Simulation summary

crystal & symmetry & case & theory & cell volume per atom [Å3/atom] \\
\hline
Ba2SrPbSe4 & No. 10 & +0.75% biaxial strain in the (001) plane & PET-OMat-S (machine-learned potential) & 34.2 \\
Ba2Ir2CoRhB4 & No. 21 & - & vdW-DF-cx & 16.6 \\
ordered GeS0.25Se0.25Te0.5 & No. 160 & -1% biaxial strain in the (0001) plane & HSE12s & 24.5 \\
CsNO2 & No. 8 & - & r2SCAN & 24.0 \\